First-principles data

Within r2SCAN, Ba4SrPbN2Bi2 (No. 65) is found to have a mass density of 6.705 g cm⁻³ and a mean nearest-neighbor separation of 2.890 Å.